Ag3AuSe2 (space group R32, #155) / SevenNet-l3i5 (machine-learned potential) / C44: 2.21 GPa / polycrystalline Poisson's ratio ν (Hill average): 0.431